{"formula": "RbK2BiCl6", "sg": "R3", "xc": "r²SCAN+rVV10", "electron DOS effective mass [m_0]": 3.5, "300 K effective density of conduction-band states N_C [per cm³]": 1.7e+20, "energy offset of the second conduction band from the first [eV]": 0.09, "effective hole mass [m_0]": 16, "density-of-states mass m_d* for holes [m_0]": 13, "effective density of states for holes at T = 300 K [per cm³]": 1.1e+21}
{"formula": "Dy₃Ga₅O₁₂ garnet", "xc": "r²SCAN", "electron DOS effective mass [m_0]": 0.33, "300 K effective density of conduction-band states N_C [per cm³]": 4.8e+18, "energy offset of the second conduction band from the first [eV]": 1.19, "effective hole mass [m_0]": 5.5, "density-of-states mass m_d* for holes [m_0]": 11, "effective density of states for holes at T = 300 K [per cm³]": 9.5e+20}
{"formula": "Na₃LiTc₂O₆", "sg": "C2/m, No. 12", "xc": "r²SCAN", "electron DOS effective mass [m_0]": 11, "300 K effective density of conduction-band states N_C [per cm³]": 9.7e+20, "energy offset of the next same-spin conduction band [eV]": 0.04, "effective hole mass [m_0]": 8.8, "density-of-states mass m_d* for holes [m_0]": 9.6, "effective density of states for holes at T = 300 K [per cm³]": 7.5e+20}
{"formula": "NiSnTaO₆", "sg": "P4₂nm, No. 102", "xc": "r²SCAN+U", "electron DOS effective mass [m_0]": 5.2, "300 K effective density of conduction-band states N_C [per cm³]": 3e+20, "energy offset of the next same-spin conduction band [eV]": 0.00, "absolute energy difference between the majority- and minority-spin conduction band edges [eV]": 2.17, "effective hole mass [m_0]": 1.6, "density-of-states mass m_d* for holes [m_0]": 2.7}
{"formula": "C₁₈H₁₀F₈", "sg": "P1̄, No. 2", "xc": "r²SCAN+rVV10", "electron DOS effective mass [m_0]": 14, "300 K effective density of conduction-band states N_C [per cm³]": 1.3e+21, "energy offset of the second conduction band from the first [eV]": 0.76, "effective hole mass [m_0]": 2.9, "density-of-states mass m_d* for holes [m_0]": 5.7, "effective density of states for holes at T = 300 K [per cm³]": 3.4e+20}
{"formula": "AgCoIrF6", "sg": "P-31c", "xc": "r²SCAN+U", "electron DOS effective mass [m_0]": 0.55, "300 K effective density of conduction-band states N_C [per cm³]": 1e+19, "energy offset of the next same-spin conduction band [eV]": 0.34, "effective hole mass [m_0]": 7.9, "density-of-states mass m_d* for holes [m_0]": 11, "effective density of states for holes at T = 300 K [per cm³]": 9.3e+20}
{"formula": "BaSr₂VF₈", "sg": "P2/m, No. 10", "xc": "r²SCAN+U", "electron DOS effective mass [m_0]": 0.62, "300 K effective density of conduction-band states N_C [per cm³]": 1.2e+19, "energy offset of the next same-spin conduction band [eV]": 0.82, "density-of-states mass m_d* for holes [m_0]": 30, "effective density of states for holes at T = 300 K [per cm³]": 4.1e+21, "valence-band separation E_v1 − E_v2 within the VBM spin channel [eV]": 0.19}
{"formula": "KAgHfF₆", "sg": "P312, No. 149", "xc": "r²SCAN", "electron DOS effective mass [m_0]": 0.71, "300 K effective density of conduction-band states N_C [per cm³]": 1.5e+19, "energy offset of the second conduction band from the first [eV]": 2.13, "density-of-states mass m_d* for holes [m_0]": 41, "effective density of states for holes at T = 300 K [per cm³]": 6.6e+21, "splitting of the top two valence bands [eV]": 0.00}